Simulation summary

Calculations on MgBeSnPbAs4 (I-4, no. 82) with PBE0 yield an excess enthalpy over a mechanical mixture of I-4 MgBeSn2As4 and I-4 MgBePb2As4 of 5.741 meV atom⁻¹.